First-principles data

CsMo3Te3 (P63/m) by r²SCAN+rVV10 → bulk modulus 32 GPa
InNb2CS2 (R-3m) by r2SCAN meta-GGA → bulk modulus 83 GPa